Simulation summary

Si dangling bond (backed by three O) with added Br near the interface of SiO2 on Si(001), 3.1 angstroms inside the SiO₂ (amorphous) from interface 1 / HSE06 (remark: one site in one model; the site was built around H, so may be tight; a lower structure may be missing; not checked against measurements) / passivation reaction energy (negative if exothermic) exchanging atoms with Br2 molecules (Fermi level at mid-gap of Si) -3.12 eV / passivation reaction energy (negative if exothermic) from HBr, releasing 1/2 H2 (Fermi level at mid-gap of Si) -2.57 eV
Si dangling bond (backed by two N and one O) with added Br near the interface of SiO2 on Si3N4, 0.7 angstroms inside the Si₃N₄ (amorphous) from interface 2 / HISS (remark: one site in one model; the site was built around H, so may be tight; a lower structure may be missing; not checked against measurements) / passivation reaction energy (negative if exothermic) exchanging atoms with Br2 molecules (Fermi level at mid-gap of amorphous Si3N4) -2.15 eV / passivation reaction energy (negative if exothermic) from HBr, releasing 1/2 H2 (Fermi level at mid-gap of amorphous Si3N4) -1.59 eV